Calculated properties

PBEsol+DMFT run on orthorhombic AlCu2Pt2Co (Fmm2, #42), 12 GPa finished: maximum dynamically screened moment of a d shell in the paramagnetic state = 0.673 Bohr magnetons, max. instantaneous d moment = 1.525 Bohr magnetons, quasi-particle mass in units of the bare band mass = 1.597
PBEsol+DMFT run on monoclinic Nb2La5O12 (C2/m, #12), uniaxially strained by +2.25% along [100] finished: maximum dynamically screened moment of a d shell in the paramagnetic state = 0.190 Bohr magnetons, max. instantaneous d moment = 1.414 Bohr magnetons, quasi-particle mass in units of the bare band mass = 1.291
PBEsol+DMFT run on Ni7Ag (Fmm2) finished: maximum dynamically screened moment of a d shell in the paramagnetic state = 0.378 Bohr magnetons, max. instantaneous d moment = 1.034 Bohr magnetons, quasi-particle mass in units of the bare band mass = 2.497
PBEsol+DMFT run on tetragonal CuCoTi (I4mm, #107), 7.5 GPa finished: maximum dynamically screened moment of a d shell in the paramagnetic state = 0.389 Bohr magnetons, max. instantaneous d moment = 1.621 Bohr magnetons, quasi-particle mass in units of the bare band mass = 1.493
PBEsol+DMFT run on Sc2FeCo (P4/mmm) finished: maximum dynamically screened moment of a d shell in the paramagnetic state = 0.610 Bohr magnetons, max. instantaneous d moment = 1.769 Bohr magnetons, quasi-particle mass in units of the bare band mass = 1.591
PBEsol+DMFT run on tetragonal FeIrYB2 (I-4m2, #119) finished: maximum dynamically screened moment of a d shell in the paramagnetic state = 0.226 Bohr magnetons, max. instantaneous d moment = 1.710 Bohr magnetons, quasi-particle mass in units of the bare band mass = 1.248
PBEsol+DMFT run on rhombohedral AlRh3Gd2 (R-3m, #166) finished: maximum dynamically screened moment of a d shell in the paramagnetic state = 0.053 Bohr magnetons, max. instantaneous d moment = 1.185 Bohr magnetons, quasi-particle mass in units of the bare band mass = 1.052
PBEsol+DMFT run on tetragonal NiCoPt4 (P4/nmm, #129) finished: maximum dynamically screened moment of a d shell in the paramagnetic state = 1.339 Bohr magnetons, max. instantaneous d moment = 1.806 Bohr magnetons, quasi-particle mass in units of the bare band mass = 2.105